When a Zn atom (bonded to 4 O and 1 H; to 4 O without the defect; 1.85 Å from the defect) at an O vacancy holding two H (charge 0; as two H on metals; the missing O was bonded to 3 Ga; nearest metals Ga at 1.6 Å, Ga at 2.1 Å, Ga at 2.8 Å, Ga at 2.9 Å and Zn at 3.3 Å) in amorphous InGaZnO4 quenched at 3 K/ps is calculated with LAK on r²SCAN geometries (remark: such values missed their lab check; a learned potential made the glass; includes a lasting rearrangement of the glass; the sign means little, as η is near 1), the ⁶⁷Zn quadrupole coupling C_Q (eQV_zz/h) is -14.4 MHz.